Computed values

LaZnGe (No. 194); OFR2; heat of formation: -0.8 eV per atom
B₅PAs₂Sb₂ (No. 119); DFT-PBEsol; heat of formation: 0.1 eV per atom
InSn₂ (No. 139); MACE-MPA-0 (machine-learned potential) (remark: doubtful: it relaxed to a cell whose proportions differ from the given one's by over 8%); heat of formation: 0.0 eV per atom
Ag₂CuRu₂ (No. 139); DFT-HSE06; heat of formation: 0.3 eV per atom
TaCu₃ (No. 225); vdW-DF2 (remark: doubtful: it includes the strain energy of another functional's geometry); heat of formation: 0.2 eV per atom
Sr₂Rh₄CuSb₃ (No. 115); DFT-HSE06 (remark: doubtful: it includes the strain energy of another functional's geometry); heat of formation: -0.8 eV per atom
RbNaCdTe₂ (No. 8); DFT-PBEsol; heat of formation: -0.8 eV per atom
TaWSi₄ (No. 129); DFT-HSE06 (remark: doubtful: it includes the strain energy of another functional's geometry); heat of formation: -0.4 eV per atom
Cs2MgGeS4 (I-42m); DFT-PBEsol; heat of formation: -1.0 eV per atom
Li2ZnGeSe4 (Pmn21); DFT-r2SCAN; heat of formation: -0.9 eV per atom
TiRu₂Pt (No. 123); r2SCAN-L (remark: doubtful: it includes the strain energy of another functional's geometry); heat of formation: -0.5 eV per atom
CsSbF₄ (No. 5); PET-MAD-S 1.6 (machine-learned potential); heat of formation: -2.7 eV per atom
SrIn (Pm-3m); PET-OMAD-S (machine-learned potential); heat of formation: -0.4 eV per atom
C16H8F2N2O2 (P21/c); rVV10; heat of formation: -0.3 eV per atom
BaCo₂GaAs (No. 67), in the ferromagnetic phase; N12 (remark: doubtful: it includes the strain energy of another functional's geometry); heat of formation: -0.4 eV per atom
HfSn₂S₃Se₃ (No. 146); MACE-MPA-0 (machine-learned potential) (remark: doubtful: it includes the strain energy of another functional's geometry); heat of formation: -0.7 eV per atom